Simulation summary

According to DFT (r2SCAN), an H atom (of a hydroxyl; nearest O at 0.981 and 1.92 Å; its O has In at 2.19 Å (which has 6 O), In at 2.27 Å (5 O)) at interstitial H (charge -1; as a hydroxyl; nearest metals Ga at 2.4 Å, In at 2.5 Å, In at 2.7 Å, In at 2.9 Å and In at 3.1 Å) in amorphous InGaZnO$_4$ (remark: such values missed their lab check, which had only other elements; a learned potential made the glass; metals trap two of the electrons, and in HSE06 such forms are almost never as stable as charge +1; includes a lasting rearrangement of the glass) has a ²H quadrupole coupling constant C_Q of 0.246 MHz and an electric-field-gradient (EFG) asymmetry η of 0.05.